compound; space group; case; theory; remark; result
Zn3Sr2Ge; Pmm2, #25; -; r2SCAN+rVV10; -; bulk modulus B 47 GPa
(011) CsSb surface; P2_12_12_1, #19; -; the study of adsorption in HSE06+D4 (starting from r2SCAN+rVV10's structures); -; CO adsorption energy (HSE06+D4) -0.32 eV
(110) TiMg4N4 surface; Cmcm, #63; -; G0W0 from r2SCAN, with the vacuum from r2SCAN; -; "G₀W₀ ionization energy (IE) of the lowest-energy facet 4.66 eV; G0W0 electron affinity of the most stable surface 1.19 eV"
(0001) Bi2CaO6 surface; P-31m, #162; -; DFT (r2SCAN); -; surface energy γ 0.72 J/m²
(010) GaInTe3 surface; Cc, #9; slab: large; the study of adsorption in HSE06+D4 (starting from r2SCAN's structures); -; CO adsorption energy (HSE06+D4) -0.43 eV
SnAgLa3S7; P6_3, #173; -; hybrid DFT (HSE06); -; formation enthalpy -1.69 eV per atom
ZnHfF6; R-3; -; DFT (r2SCAN); -; "modulus of rigidity (G) 24 GPa; E 45 GPa"
Nd2AgSe; Cmcm; neutral Ag vacancy; r2SCAN+rVV10; 4f moments left out; total magnetic moment change ΔM upon vacancy formation 0.00 μB
NbTe4; P4/ncc, #130; -; r2SCAN+rVV10; -; formation enthalpy -0.39 eV per atom
Ti2In2O7; C2/m, #12; -; hybrid DFT (HSE06); -; computed E_g 4.90 eV
Zn5Te4Se; I-4, #82; -; DD-RSH-CAM with spin-orbit coupling; -; computed E_g 2.48 eV
BeCu2GeS4; I-4, #82; -; hybrid DFT (HSE06); -; "computed E_g^dir 2.46 eV; computed band gap with SOC 2.35 eV; density 4.03 g/cm^3; decomposition energy (negative if stable) -13 meV atom⁻¹"
SnIn5Sb3Te; P1, #1; As_i; the study of a defect (r2SCAN+rVV10, against HSE06's band edges); -; "mid-gap defect formation energy in the most favourable chemical-potential limit 2.27 eV; ΔE_f of the interstitial (E_F at mid-gap, μ of the pure element) 1.55 eV"
ZnNi3C; Pm-3m, #221; -; DFT (r2SCAN); -; "modulus of rigidity (G) 62 GPa; E 169 GPa"
Pb2SrBaO6; Pmc2_1, #26; -; hybrid DFT (HSE06); -; computed E_g 1.14 eV
SrCaLaNbO6; Pc; -; G0W0 from r2SCAN (with r2SCAN's spin-orbit coupling added); -; "computed smallest direct gap from G0W0 with spin-orbit coupling 5.88 eV; computed offset of the smallest direct gap above the band gap in G0W0 with SOC 0.11 eV"